Computed values

* TaPtNi2Al4 [R3m]: DFT (PBEsol) volume 14 A^3/atom
* PtNi4 [I4/m]: MACE-MPA-0 (machine-learned potential) volume 12 A^3/atom
* Hf3ZrC3N [Amm2]: MN12-SX density of states within about 0.2 eV of the Fermi energy 0.130 states/eV per atom
* GeBi2Sb2Te7 [P-3m1]: DFT-LDA minimum optical phonon frequency ω_min at the Γ point (imaginary modes negative) 18.77 cm-1
* HfTiZr4Si4 [P4/m], +1% biaxial strain in the (001) plane: MGGAC density of states within about 0.2 eV of the Fermi energy 0.751 states/eV per atom
* Ca2Ir3Pb [R-3m]: HSE06 hybrid DFT density of states within about 0.2 eV of the Fermi energy 0.495 states/eV per atom
* Hf2Zr2S5Se3 [Pm]: rev-vdW-DF2 hole effective mass (harmonic mean over directions) 0.258 m₀
* AgInZnSiTe4 [I-4]: DFT (PBEsol) (remark: doubtful: the cell is unstable against strain in DFT) elastic stiffness coefficient c11 47.65 GPa, elastic stiffness coefficient c12 44.36 GPa, elastic stiffness coefficient c13 36.34 GPa, elastic stiffness coefficient c33 40.62 GPa, elastic stiffness coefficient c44 -17.83 GPa
* YB6 [Pm-3m], +3% uniaxial strain along [111]: PBEsol+SOC density of states within about 0.2 eV of the Fermi energy 0.120 states/eV per atom
* Nb2Cr2CN2 [Imm2]: r2SCAN meta-GGA unit cell dimension a 4.242 angstrom, length of lattice vector b 4.326 angstrom, lattice parameter c 8.466 angstrom, mass per unit volume 7.050 g/cm3, average nearest-neighbor distance 2.088 angstrom
* Y2CoNi4Si3 [P-4m2], +2% uniaxial strain along [100]: AM05 density of states within about 0.2 eV of the Fermi energy 0.841 states/eV per atom, spin polarization near E_F -20.46 %, maximum site-projected spin moment 1.440 μB
* TlHgF3 [Pm-3m]: SevenNet-l3i5 (machine-learned potential) bulk modulus 61 GPa